Calculated properties

PBEsol run on Au2Ni3B2 (C2/m) finished: N(E) within ~0.2 eV of EF = 0.388 states/eV per atom
r2SCAN+SOC run on FeGa (Pm-3m) finished: N(E) within ~0.2 eV of EF = 0.984 states/eV per atom, highest spin moment of any atom = 2.416 μB, maximum absolute local orbital moment = 0.075 μB
r2SCAN+SOC run on orthorhombic Zr₄Ti₂WBi (Amm2) finished: N(E) within ~0.2 eV of EF = 0.782 states/eV per atom
r2SCAN+rVV10 run on tetragonal V₆MoFe (P4/mmm) finished: N(E) within ~0.2 eV of EF = 0.981 states/eV per atom
LDA run on Fe6CdSi (R-3m) (remark: doubtful: the result may owe much to the strain of another method's geometry) finished: N(E) within ~0.2 eV of EF = 0.999 states/eV per atom, DOS spin polarization near EF = -47.94 %
r2SCAN+SOC run on Cd4S3 (R-3m) finished: N(E) within ~0.2 eV of EF = 0.126 states/eV per atom
r2SCAN run on L12 FePt3 (Pm-3m), +1.6% uniaxial strain along [111], other dimensions held (remark: not the ground state) finished: N(E) within ~0.2 eV of EF = 0.757 states/eV per atom, average Fermi velocity = 4.132 10⁵ m/s, DOS spin polarization near EF = -26.04 %, highest spin moment of any atom = 3.527 μB, E(ε) − E(0) = 4.296 meV per atom, uniaxial tensile stress (negative in compression) = 5.904 GPa [experiment: unstrained FePt3 (Cu3Au type, Pm-3m): ordered moment 3.3 μB (for Fe, atomically ordered, neutron diffraction)]
v2-sregTM run on rhombohedral FeMn₃Ni₃ (R3m), uniaxial [0001] strain of +1.6% finished: N(E) within ~0.2 eV of EF = 1.540 states/eV per atom
LAK run on hexagonal Y₃NiZn₂Al₃ (P6̄2m), uniaxial [0001] strain of -2% finished: N(E) within ~0.2 eV of EF = 0.533 states/eV per atom
SCAN run on MoW6 (C2/m), at 12 GPa finished: N(E) within ~0.2 eV of EF = 0.441 states/eV per atom
PBEsol run on orthorhombic BaNiPb₂ (Cmcm) finished: N(E) within ~0.2 eV of EF = 0.684 states/eV per atom
rVV10 run on trigonal Co₃CuSn₄ (P3m1) (remark: doubtful: it relaxed to a cell whose proportions differ from the given one's by over 8%) finished: N(E) within ~0.2 eV of EF = 1.069 states/eV per atom, DOS spin polarization near EF = -44.25 %, highest spin moment of any atom = 1.609 μB
r2SCAN run on hexagonal Zr₅Ge (P6̄2m) finished: N(E) within ~0.2 eV of EF = 0.896 states/eV per atom
AM05 run on Y4SnTe4 (C2/m), +1.5% biaxial strain in the (100) plane finished: N(E) within ~0.2 eV of EF = 0.110 states/eV per atom
HSE06 run on LiGe2 (R-3m) finished: N(E) within ~0.2 eV of EF = 0.246 states/eV per atom, average Fermi velocity = 8.910 10⁵ m/s
v2-sregTM run on tetragonal Ta₃Pd₂ (I4/mmm), under biaxial strain of +1.5% in the (100) plane finished: N(E) within ~0.2 eV of EF = 0.698 states/eV per atom
LDA run on tetragonal TaPdHg₂ (P4/mmm) finished: N(E) within ~0.2 eV of EF = 1.057 states/eV per atom, average Fermi velocity = 3.148 10⁵ m/s
r2SCAN run on rhombohedral NiCr₂TiSe₆ (R3) finished: N(E) within ~0.2 eV of EF = 0.106 states/eV per atom, DOS spin polarization near EF = 95.14 %, highest spin moment of any atom = 3.071 μB
r2SCAN run on monoclinic Hf₅Au (C2/m) finished: N(E) within ~0.2 eV of EF = 1.131 states/eV per atom
BEEF-vdW run on Ba2HfTaO6 (P4/mmm) finished: N(E) within ~0.2 eV of EF = 0.261 states/eV per atom
PBEsol+SOC run on cubic GdSn (Pm3̄m), cell parameters taken from LaSn (remark: doubtful) finished: N(E) within ~0.2 eV of EF = 2.240 states/eV per atom
TM run on RuPt3Al4 (P4/mmm) finished: N(E) within ~0.2 eV of EF = 0.267 states/eV per atom
LDA (VWN) run on cubic TaRuCoGa (F4̄3m) finished: N(E) within ~0.2 eV of EF = 0.710 states/eV per atom, average Fermi velocity = 2.536 10⁵ m/s, DOS spin polarization near EF = 23.00 %, highest spin moment of any atom = 0.580 μB
r2SCAN run on tetragonal Al₅SiTe₄ (I4/m), cell parameters taken from Sc₅SiTe₄ finished: N(E) within ~0.2 eV of EF = 0.283 states/eV per atom